{"compound": "Cr3Se4", "system": "atomically thin sheet", "method": "DFT (PBEsol)", "mean distance to the nearest neighbour [Å]": 2.500, "height between the outermost atoms [Å]": 9.030, "lattice constant a [Å]": 3.590, "mean distance from the Cr site to its first shell of neighbours [Å]": 2.975}